Calculated properties

When orthorhombic Y4AuS2 in Cmcm is calculated with r2SCAN, the EFG V_zz (S) is -0.36 ×10²¹ V/m², the sulfur electric field gradient (EFG) asymmetry parameter is 0.65, the size of the S NMR quadrupolar coupling C_Q is 0.608 MHz and the highest ν_NQR(S) is 0.324 MHz.
We ran r2SCAN on tetragonal Ac2Sc2Ge2C in I4/mmm and found that its EFG V_zz (Ge) is 1.25 ×10²¹ V/m², its germanium electric field gradient (EFG) asymmetry parameter is 0.00, its size of the Ge NMR quadrupolar coupling C_Q is 5.92 MHz, its highest ν_NQR(Ge) is 0.986 MHz, its EFG V_zz (C) is 0.61 ×10²¹ V/m² and its carbon electric field gradient (EFG) asymmetry parameter is 0.00.